{"formula": "Si(001)-(2×1)-H surface with the in-plane lattice strained −3.0% from its unstrained value", "case": "reaction H* + H* → H2(g) (recombinative desorption) with one atom from each of two neighbouring top atoms that aren't dimerised (SiH-H and SiH-H), surface cell area 2.22 nm²", "xc": "r2SCAN+rVV10", "ZPE correction to E_a [eV]": -0.10, "zero-point vibrational energy (ZPVE) correction to the reaction energy for forming the separated products [eV]": -0.15}
{"formula": "α-cristobalite SiO2(101) with 4.9 single silanols per nm²", "case": "etch step (*CH2)SiF2(CH3) + HF(g) + NH3(g) → *CH3 + NH3(g) + SiF3(CH3)(g) (HF breaking the last Si-C back bond, with NH3 as the proton's relay), 1.63 nm² cell", "xc": "r2SCAN+rVV10", "remark": "a lower adsorbed state, with the proton already passed, may exist; the saddle covers only a later part of the step", "barrier ZPE correction (referenced to the adsorbed initial state) [eV]": -0.03}
{"formula": "hydrogen-passivated (2×1) reconstruction of the silicon (001) surface, outside the reaction site", "case": "reaction SiH2Cl* + H* → SiH2* + HCl(g) (elimination from an adsorbed fragment; the group's Cl leaves with the other site's H) at the two atoms of one dimer (Ge-SiH2Cl and Ge-H), surface cell area 2.36 nm²", "xc": "r2SCAN+rVV10", "zero point energy correction to the activation barrier from the path's start [eV]": -0.07}